Calculated properties

## Pb2Cd6Se5Te3 (space group P1, No. 1), neutral Se-on-Pb antisite defect (next to 4 Se and 1 Te), 32-atom cell
HSE06 results
computed width of the largest electronic gap close to E_F: 1.359 eV
computed energy gap between occupied and unoccupied states: 1.359 eV

## Sc4N2Se3 (space group C2/m)
HISS results
computed width of the largest electronic gap close to E_F: 2.689 eV
computed energy gap between occupied and unoccupied states: 2.689 eV

## KNa2AsI6 (space group R3, No. 146), neutral K-on-Na antisite defect (site 2 of 2), 40-atom cell
HSE06 results
computed width of the largest electronic gap close to E_F: 3.360 eV
computed energy gap between occupied and unoccupied states: 3.360 eV

## zirconium tin sulfide ZrSnS4, 2D slab
HSE06 results
computed width of the largest electronic gap close to E_F: 1.195 eV
computed energy gap between occupied and unoccupied states: 1.195 eV